Simulation summary

DFT-r2SCAN run on WTaHf in Imma finished: electron-phonon coupling constant λ = 0.464, electrons' mean free path at 300 K = 3.719 nm
DFT-r2SCAN run on Nb2VCN2 in Amm2, using the TaNb2CN2 cell parameters finished: electron-phonon coupling constant λ = 0.426, electrons' mean free path at 300 K = 3.376 nm
DFT-r2SCAN run on ordered Hf0.5Zr0.5TaSi in Fmm2 finished: electron-phonon coupling constant λ = 0.364, electrons' mean free path at 300 K = 5.769 nm
DFT-r2SCAN run on V6C3N2 in C2/m finished: electron-phonon coupling constant λ = 0.599, electrons' mean free path at 300 K = 3.302 nm
DFT-r2SCAN run on YZrLi2 in Fm-3m (remark: doubtful: two programs disagree under PBEsol) finished: electron-phonon coupling constant λ = 0.509
DFT-PBEsol run on Nb3Te in Pm-3n finished: electron-phonon coupling constant λ = 0.589, electrons' mean free path at 300 K = 4.211 nm
DFT-r2SCAN run on ordered NbW0.5Mo0.5 in C2/m finished: electron-phonon coupling constant λ = 0.318, electrons' mean free path at 300 K = 13.85 nm
DFT-PBEsol run on infinite-layer CuCaO2, +0.8% equibiaxial strain in (110) finished: electron-phonon coupling constant λ = 0.117, electrons' mean free path at 300 K = 30.07 nm
DFT-r2SCAN run on VMoGe4 in C2/m finished: electron-phonon coupling constant λ = 0.234, electrons' mean free path at 300 K = 8.072 nm
DFT-PBEsol run on MoHfTa2P4 in Pmm2 (remark: doubtful) finished: electron-phonon coupling constant λ = 0.101, electrons' mean free path at 300 K = 20.32 nm
DFT-r2SCAN run on WMoC2 in Amm2 finished: electron-phonon coupling constant λ = 0.171, electrons' mean free path at 300 K = 22.38 nm
DFT-PBEsol run on Al3CuNiPt in P3m1, uniaxially strained by -2.4% along [1-100] finished: electron-phonon coupling constant λ = 0.365, electrons' mean free path at 300 K = 14.33 nm
DFT-r2SCAN run on RhAl2 in C2/m finished: electron-phonon coupling constant λ = 0.774, electrons' mean free path at 300 K = 4.957 nm
DFT-PBEsol run on Si2GeAl in Cm finished: electron-phonon coupling constant λ = 0.737, electrons' mean free path at 300 K = 8.112 nm
DFT-r2SCAN run on VNb3CN2 in Immm finished: electron-phonon coupling constant λ = 0.918, electrons' mean free path at 300 K = 2.425 nm
DFT-r2SCAN run on MoTa2Nb in Fm-3m (remark: doubtful: two programs disagree under PBEsol) finished: electron-phonon coupling constant λ = 0.740
DFT-PBEsol run on AuPt in Pmmn finished: electron-phonon coupling constant λ = 0.292, electrons' mean free path at 300 K = 13.25 nm
DFT-PBEsol run on MgIr3 in Cmmm, using the Ir3Zn cell parameters finished: electron-phonon coupling constant λ = 0.489, electrons' mean free path at 300 K = 5.481 nm
DFT-PBEsol run on Ir3Os in Cmmm finished: electron-phonon coupling constant λ = 0.460, electrons' mean free path at 300 K = 7.323 nm
DFT-PBEsol run on ordered W0.625Mo0.375 in Im-3m finished: electron-phonon coupling constant λ = 0.327, electrons' mean free path at 300 K = 15.00 nm
DFT-PBEsol run on TaNb6Au in Pm-3 (remark: doubtful) finished: electron-phonon coupling constant λ = 1.456, electrons' mean free path at 300 K = 1.082 nm
DFT-r2SCAN run on W2Mo in Fmmm finished: electron-phonon coupling constant λ = 0.298, electrons' mean free path at 300 K = 16.44 nm
DFT-r2SCAN run on TaN in Cmcm finished: electron-phonon coupling constant λ = 0.491, electrons' mean free path at 300 K = 8.767 nm
DFT-r2SCAN run on Ti2VHfN4 in Pmm2 finished: electron-phonon coupling constant λ = 0.705, electrons' mean free path at 300 K = 2.518 nm
DFT-r2SCAN run on half-Heusler CuCdSb finished: electron-phonon coupling constant λ = 0.321, electrons' mean free path at 300 K = 11.81 nm
DFT-r2SCAN run on Al4RhRu3 in Pmmm finished: electron-phonon coupling constant λ = 0.328, electrons' mean free path at 300 K = 9.612 nm
DFT-PBEsol run on Mo3Ta2Nb in Amm2, using the NbW2Mo3 cell parameters finished: electron-phonon coupling constant λ = 0.286, electrons' mean free path at 300 K = 14.48 nm
DFT-PBEsol run on Te in Pm-3m (remark: doubtful) finished: electron-phonon coupling constant λ = 1.210, electrons' mean free path at 300 K = 4.710 nm
DFT-r2SCAN run on Hf4C3N in Cmmm finished: electron-phonon coupling constant λ = 0.327, electrons' mean free path at 300 K = 13.77 nm
DFT-PBEsol run on Al2ZnNiIr2Zr3 in Amm2, using the Ti3Ir2NiZnAl2 cell parameters (remark: doubtful) finished: electron-phonon coupling constant λ = 0.622
DFT-r2SCAN run on MoNbTaP3 in Cm finished: electron-phonon coupling constant λ = 0.256, electrons' mean free path at 300 K = 8.900 nm
DFT-r2SCAN run on Ti3MoSi2 in Fmm2 finished: electron-phonon coupling constant λ = 0.435, electrons' mean free path at 300 K = 3.402 nm